GGA-PBEsol run on NiCoGeSi in Pmc2_1, (110) surface, 8.4 Å thick finished: surface energy = 1.84 J/m2